Computed values

When a surface O atom (bonded to Si, and to Zr of the adsorbate; 0.3 Å below the adsorbate-free surface's top heavy atom) beside the adsorbed product of the step O-Zr(C5H5)(NMe2)2* → O-ZrH(C5H5)(NMe2)* + MeN=CH2 (earlier: ZrCp(NMe2)3 binds at O-H and loses NMe2 as HNMe2) on OH-terminated α-cristobalite SiO<sub>2</sub>(101) bearing 4.9 single Si–OH groups per square nanometer (surface coverage 0.61 nm⁻²) is calculated with PBEsol ΔSCF on r2SCAN+rVV10 geometries (remark: its lab check passed, but had no case like this; the product may have lower forms), the O 1s XPS peak position on a binding-energy scale zeroed at the adsorbate-free surface's vacuum level and calibrated with one measured line is 536.78 eV and the E<sub>B</sub>(O 1s) − E<sub>B</sub>(substrate O 1s) is -1.16 eV.

When a surface O atom (bonded to 2 Al, and to Mo of the adsorbate; 0.1 Å below the adsorbate-free surface's top heavy atom) beside the adsorbed product of the step MoF6 → MoF5* + F* on bare α-Al2O3(0001) (coverage 0.73 per nm²) is calculated with HSE06 ΔSCF on r2SCAN+rVV10 geometries (remark: its lab check passed, but had no case like this; the product may have lower forms; less sure, as electrons probably drifted into a level that the hole pulls down), the O 1s XPS peak position on a binding-energy scale zeroed at the adsorbate-free surface's vacuum level and calibrated with one measured line is 536.58 eV and the E<sub>B</sub>(O 1s) − E<sub>B</sub>(substrate O 1s) is 1.35 eV.

When a surface O atom (bonded to 2 Hf, and to Mo of the adsorbate; 0.3 Å below the adsorbate-free surface's top heavy atom) beside intact adsorbed MoO2Cl2 on fluorinated (001) surface of monoclinic HfO<sub>2</sub> with a bridging F coverage of 7.6 nm⁻² (surface coverage 0.95 nm⁻²) is calculated with PBEsol ΔSCF on r2SCAN+rVV10 geometries (remark: its lab check passed, but had no case like this; one of several forms of this termination; the surface is metastable, as it has a lower form; partly dissociated, with a bond stretched by over 18%), the O 1s XPS peak position on a binding-energy scale zeroed at the adsorbate-free surface's vacuum level and calibrated with one measured line is 537.05 eV and the E<sub>B</sub>(O 1s) − E<sub>B</sub>(substrate O 1s) is 0.53 eV.